Simulation summary

Within HSE06 hybrid DFT, the (110) zinc-blende HgSe surface (F-43m) (10.9 Å thick film) is found to have an electron affinity of 4.70 eV.